{"compound": "Ca8N2P2TeSe", "space_group": "Amm2", "method": "r2SCAN", "remark": "doubtful: the cell and its end members may not have kept one structure", "energy of mixing from Ca4NPTe and Ca4NPSe in the Cmcm structure [meV/atom]": 2.690}